DFT results

orthorhombic AuPt2Ni2Sc (Imm2) by PBEsol -> ΔEf -0.6 eV per atom
tetragonal Sn2Co4YGe4 (I-42m) by PET-OMat-S (machine-learned potential) -> volume 17 Å3/atom
orthorhombic Ni2TiHf2(0 0 1) slab (Immm), 8.4 Å film by LDA (remark: doubtful: it includes the strain energy of another functional's geometry) -> surface energy σ 2.3 J/m2
alpha-AuTi by rev-vdW-DF2 -> electronic density of states near the Fermi level (within about 0.4 eV) 0.610 states/eV per atom
rhombohedral AuPd8Ca3 (R3m) by r²SCAN -> cell parameter a 5.357 Å, lattice constant c 26.30 Å
Hf2CoAl3 (P63/mmc), neutral B interstitial, 36-atom cell, from the pure elements by r²SCAN (remark: doubtful) -> E_form 1.0 eV
ScFe2Pt9 (P4/mmm) by r²SCAN (remark: not the ground state) -> ΔEf -0.6 eV per atom
LiNbO3-type MgTiO3 (R3c), W substituting for Ti, 1 in 8 by DD-r2SCANH -> calculated widest band gap in the vicinity of the Fermi level 3.483 eV, total spin moment ms of the cell 2 μ_B, highest spin moment of any atom 1.429 μ_B [measured: undoped MgTiO3 (geikielite, R-3): band gap 3.7 eV]